Simulation summary

According to r2SCAN, Sc₂Mg₂Ag₂AuIn (space group P-4m2) has an unscreened free-carrier plasma energy ħω_p of 4.58 eV, a lowest principal unscreened plasma frequency of 4.35 eV, an energy of the lowest plasmon mode of 11.56 eV, a LSPR quality factor −ε′/ε″ (λ = 633 nm) of 0.45, a solar absorptance of an opaque sample of 40 % and a light transmittance τv of a 10 nm layer of 43 %. At the r2SCAN+rVV10 level, La₄BiSbS₂ (space group P2/m) shows an unscreened free-carrier plasma energy ħω_p of 3.26 eV, a lowest principal unscreened plasma frequency of 3.17 eV, an energy of the lowest plasmon mode of 10.98 eV, a solar absorptance of an opaque sample of 64 %, a light transmittance τv of a 10 nm layer of 49 % and a hyperbolic window width of 0.00 eV. At the r2SCAN+rVV10 level, Ca₅Ag₂Bi₅ (space group C2/m) shows an unscreened free-carrier plasma energy ħω_p of 2.30 eV, a lowest principal unscreened plasma frequency of 1.74 eV, an energy of the lowest plasmon mode of 11.89 eV, a solar absorptance of an opaque sample of 53 %, a light transmittance τv of a 10 nm layer of 25 % and a hyperbolic window width of 0.06 eV. According to r2SCAN, La₂Ag₂Si₃ (space group Cmcm) has an unscreened free-carrier plasma energy ħω_p of 2.36 eV, a lowest principal unscreened plasma frequency of 1.43 eV, an energy of the lowest plasmon mode of 13.80 eV, a solar absorptance of an opaque sample of 49 %, a light transmittance τv of a 10 nm layer of 21 % and a hyperbolic window width of 0.00 eV. At the r2SCAN level, LaAu₁₂Al₆ (space group R-3m) shows an unscreened free-carrier plasma energy ħω_p of 4.65 eV, a lowest principal unscreened plasma frequency of 4.35 eV, an energy of the lowest plasmon mode of 10.39 eV, a LSPR quality factor −ε′/ε″ (λ = 633 nm) of 0.96, a solar absorptance of an opaque sample of 24 % and a light transmittance τv of a 10 nm layer of 23 %. At the r2SCAN level, Sr₂Au₄InGa₃ (space group P-4m2) shows an unscreened free-carrier plasma energy ħω_p of 5.23 eV, a lowest principal unscreened plasma frequency of 3.84 eV, an energy of the lowest plasmon mode of 11.47 eV, a LSPR quality factor −ε′/ε″ (λ = 633 nm) of 0.66, a solar absorptance of an opaque sample of 30 % and a light transmittance τv of a 10 nm layer of 27 %. According to r2SCAN, Mg₂Co₅SiB₂ (space group P4/mbm) has an unscreened free-carrier plasma energy ħω_p of 2.86 eV, a lowest principal unscreened plasma frequency of 2.44 eV, an energy of the lowest plasmon mode of 20.94 eV, a solar absorptance of an opaque sample of 48 %, a light transmittance τv of a 10 nm layer of 29 % and a hyperbolic window width of 0.00 eV. At the r2SCAN level, MnNi₂Rh (space group I-4m2) shows an unscreened free-carrier plasma energy ħω_p of 3.57 eV, a lowest principal unscreened plasma frequency of 3.35 eV, a LSPR quality factor −ε′/ε″ (λ = 633 nm) of 0.24, a solar absorptance of an opaque sample of 31 %, a light transmittance τv of a 10 nm layer of 14 % and a hyperbolic window width of 0.00 eV. At the r2SCAN level, Co₃Ge (space group P6₃/mmc) shows an unscreened free-carrier plasma energy ħω_p of 5.02 eV, a lowest principal unscreened plasma frequency of 4.52 eV, an energy of the lowest plasmon mode of 19.04 eV, a LSPR quality factor −ε′/ε″ (λ = 633 nm) of 0.27, a solar absorptance of an opaque sample of 35 % and a light transmittance τv of a 10 nm layer of 21 %. According to r2SCAN, LaAg₄Zn₈ (space group I4/mmm) has an unscreened free-carrier plasma energy ħω_p of 5.04 eV, a lowest principal unscreened plasma frequency of 4.69 eV, an energy of the lowest plasmon mode of 10.27 eV, a LSPR quality factor −ε′/ε″ (λ = 633 nm) of 0.83, a solar absorptance of an opaque sample of 24 % and a light transmittance τv of a 10 nm layer of 28 %. At the r2SCAN level, MgPt₂ (space group I4₁/amd) shows an unscreened free-carrier plasma energy ħω_p of 4.48 eV, a lowest principal unscreened plasma frequency of 3.68 eV, an energy of the lowest plasmon mode of 19.17 eV, a LSPR quality factor −ε′/ε″ (λ = 633 nm) of 0.53, a solar absorptance of an opaque sample of 33 % and a light transmittance τv of a 10 nm layer of 22 %. At the r2SCAN level, TaGa₂ (space group Cmcm) shows an unscreened free-carrier plasma energy ħω_p of 4.68 eV, a lowest principal unscreened plasma frequency of 3.72 eV, an energy of the lowest plasmon mode of 17.08 eV, a solar absorptance of an opaque sample of 47 %, a light transmittance τv of a 10 nm layer of 23 % and a hyperbolic window width of 0.00 eV. According to r2SCAN, Hf₂MoAl (space group Fm-3m) has an unscreened free-carrier plasma energy ħω_p of 3.67 eV, an energy of the lowest plasmon mode of 17.43 eV, a solar absorptance of an opaque sample of 45 %, a light transmittance τv of a 10 nm layer of 25 % and an average interband contribution to Im(ε) in the 800–2500 nm range of 28. According to r2SCAN, LaIrAuSn₂ (space group P2₁/m) has an unscreened free-carrier plasma energy ħω_p of 4.53 eV, a lowest principal unscreened plasma frequency of 3.21 eV, an energy of the lowest plasmon mode of 13.49 eV, a LSPR quality factor −ε′/ε″ (λ = 633 nm) of 0.11, a solar absorptance of an opaque sample of 43 % and a light transmittance τv of a 10 nm layer of 34 %. According to r2SCAN, ZrTa₃V₈ (space group P3m1) has an unscreened free-carrier plasma energy ħω_p of 2.55 eV, a lowest principal unscreened plasma frequency of 2.34 eV, an energy of the lowest plasmon mode of 20.06 eV, a solar absorptance of an opaque sample of 36 %, a light transmittance τv of a 10 nm layer of 11 % and a hyperbolic window width of 0.00 eV. At the r2SCAN level, Er₅NiPb₃ (space group P6₃/mcm) shows an unscreened free-carrier plasma energy ħω_p of 2.37 eV, a lowest principal unscreened plasma frequency of 1.85 eV, an energy of the lowest plasmon mode of 13.07 eV, a solar absorptance of an opaque sample of 48 %, a light transmittance τv of a 10 nm layer of 28 % and a hyperbolic window width of 0.00 eV.